DFT results

Compound, Method, Transition-state Hf–Cl bond length for the bond being broken [angstrom], "abs(ν_imag) at the TS, rigid slab [cm-1]", Bader charge on the adsorbate in the transition state (net) [e], E_ZPE(TS) − E_ZPE(IS) [eV]
reaction HfCl* → Hf* + Cl* on the Hf/N-terminated HfN(100) surface, rev-vdW-DF2, 3.58, 44, -0.42, -0.01